Computed values

According to r2SCAN+rVV10, a free-standing (011) slab of polar orthorhombic (Pca21) Hf0.5Zr0.5O2 with 8 cation layers (polar axis c, Hf and Zr in alternate planes, at -3% biaxial strain, bare, faces named by its polarization as cut) (remark: not checked against measurements; the film left that phase as it relaxed, and what it became depends on the search) has an effective coordination number in cation layer 7 (counted from the polarization's positive face) of 6.7 and an effective coordination number in cation layer 8 (counted from the polarization's positive face) of 5.8.

According to HSE06 on r2SCAN geometries, a Ga atom (bonded to 4 O; 3.65 Å from the defect) at an O vacancy holding one H (charge -1; as H on metal; the missing O was bonded to 2 In and 1 Ga; nearest metals Ga at 1.7 Å, In at 2.1 Å, Zn at 2.7 Å, In at 3.4 Å and Zn at 3.5 Å) in amorphous In-Ga-Zn oxide (In:Ga:Zn = 4:2:3) (remark: such values missed their lab check; a learned potential made the glass; it may ionize in a larger cell; metals trap two of the electrons, and in HSE06 such forms are almost never as stable as charge +1; includes a lasting rearrangement of the glass) has a quadrupole coupling C_Q of ⁷¹Ga of 16.2 MHz.

According to r2SCAN+rVV10, one Pt atom on a free-standing pristine HfS2 monolayer with the octahedral 1T structure (remark: not checked against measurements; may not be converged) has a barrier to pass through the sheet from where it lands of 2.36 eV.

According to DFT-r2SCAN, an O atom (bonded to 3 In; 3.03 Å from the defect) at interstitial H (charge -1; as a hydroxyl; nearest metals In at 2.7 Å, In at 2.7 Å, In at 2.7 Å, In at 2.8 Å and In at 2.9 Å) in a-InGaO (In:Ga = 3:1) (remark: such values missed their lab check; a learned potential made the glass; it may ionize in a larger cell; metals trap two of the electrons, and in HSE06 such forms are almost never as stable as charge +1) has a quadrupole coupling C_Q of ¹⁷O of -2.45 MHz and a field-gradient asymmetry η of 0.81.

At the ωB97M-V without VV10//ωB97X-D3(BJ) level, gaseous MoCp2H2 (name: bis(cyclopentadienyl)dihydridomolybdenum) shows a dipole moment of 1.40 D.

According to DD-PBE0, an interstitial O2 molecule in amorphous Ga-Zn oxide (Ga:Zn = 1:5) (at a site beside a void where it rests at charge 0 as a triplet O2 molecule, with O bonded to no metal, and O bonded to Zn at 2.47 Å) (remark: a learned potential made the glass; not checked against measurements, and a related check on crystals missed; one site in one model) has a transition level below conduction band (0/-1) of 1.43 eV.

According to ωB97M-V//ωB97X-D3(BJ), gas-phase cleavage of MoO2(NH2)⁺ into MoO2 and NH2 with charge retention on NH2 (remark: not checked against measurements) has a dissociation energy at 0 K of 6.68 eV.

According to DFT-r2SCAN, tantalum nitride (P-6m2) (WC-type crystal, [-1-123] shear loading on (11-22), cell otherwise free to relax) has a volume change (at 1.4% shear strain) of -0.1 %, a volume change (at 3.5% shear strain) of -0.1 %, a volume change (at 7% shear strain) of -0.1 %, a volume change (at 10.5% shear strain) of 0.0 %, a volume change (at 14% shear strain) of 0.3 % and a volume change (at 17.5% shear strain) of 0.7 %.

At the transition-state theory on r2SCAN+rVV10 level, the reaction N-H* + MoCl5 → N-MoCl4* + HCl at a full inhibitor layer of pinacolborane (bound by HBpin + H* → BC6H12O2* + H2; 1.7 per nm²), less one molecule per cell, on amorphous Si3N4 with 4.3 NH2 and 4.3 NH per 100 Å² of surface (supercell area 1.16 nm², p_gas = 10 Pa) (remark: not checked against measurements; its edge-sharing tetrahedra may be unusually reactive; one patch of a glass that a learned potential made; the slab has a lower form; with estimated vibrations) shows a log10 of the net rate per site in s⁻¹, ignoring competing reactions (250 °C) of 4.1, a log10 of the net rate per site in s⁻¹, ignoring competing reactions (400 °C) of 4.0 and a log10 of the net rate per site in s⁻¹, ignoring competing reactions (550 °C) of 3.2.

At the rev-vdW-DF2 level, methanol adsorbed on clean Mo(110) (coverage 0.89 per nm², reacted: split into CH3O (on Mo) and H (on Mo), 1 O-H bond opened) (remark: the same calculation in r2SCAN+rVV10 missed its lab check; other products may be lower) shows a reactive adsorption energy from the gas (negative if exothermic) of -2.41 eV.

At the rev-vdW-DF2 level, CH2CC(ads) on IrSi(011) (b < a < c setting) with outermost Si layer shows a shortest bond from adsorbate C to surface Si of 1.80 Å, a shortest bond from adsorbate C to surface Ir of 2.10 Å, a longest C-C bond length within the adsorbate of 1.45 Å and a C-H bond length within the adsorbate of 1.09 Å.

At the HSE06-D3//r2SCAN+rVV10 level, acetone adsorbed on a free monolayer of MoS2 (intact molecule, surface coverage 0.72 nm^-2) (remark: not checked against measurements) shows an adsorption energy (negative if bound) of -0.44 eV.

According to RPBE//rev-vdW-DF2, CCHCH2CCCH2CH2CO* dissociation to CCHCHCCCH2CH2CO* + H* at the (0001) surface of ruthenium (remark: not checked against measurements) has a reaction energy (each species adsorbed separately) of -0.09 eV.

According to DFT-r2SCAN, an In atom (neighbours O at 2.03, 2.05, 2.17, 2.21, 2.32 and 2.47 Å; nearest metal In at 3.07 Å; 4.85 Å from the defect) at an O vacancy holding two H (charge +1; as H2; the missing O was bonded to 2 In, 1 Ga and 1 Zn; nearest metals Ga at 2.0 Å, Zn at 2.6 Å, In at 2.8 Å, In at 3.1 Å and In at 3.6 Å) in amorphous InGaZnO_x (In/Ga/Zn molar ratio 3/2/1) (remark: a learned potential made the glass; it may ionize in a larger cell; this form is never the stable one in HSE06) has a net s spin on the atom (in its PAW sphere) of 0.007 electrons, a net p spin on the atom (in its PAW sphere) of 0.002 electrons and a net d spin on the atom (in its PAW sphere) of 0.001 electrons.

According to DFT (LDA), vacancy-compensated Sc-doped ZrO2 (monoclinic, P21/c) with 6.25% Sc on cation sites and 1.56% vacancies on O sites (Zr30Sc2O63 SQS supercell, one configuration, matched to the polar phase's (111) plane at +2% biaxial strain, own lowest-energy orientation) (remark: not checked against measurements) has an energy relative to the polar Pca21 film of -8.1 meV per formula unit.

At the r2SCAN+rVV10 level, the reaction Si3H8(g) + H* → SiH3* + Si2H6(g) (exchange with a surface group; the molecule's Si atom gives one of its own H atoms to the leaving group, and takes the surface's) at a surface Si atom on Si(110) surface covered with adsorbed hydrogen (slab model with a 1.25 nm² lateral cell) shows a length of the new Si-Si bond in the product of 2.35 Å and a length of the new Si-H bond in the product of 1.48 Å.